Crystal & Space group & Functional & Net magnetic moment [μB/atom] \\
\hline
Ce2SnS5 & Pbam & r²SCAN & 0.22 \\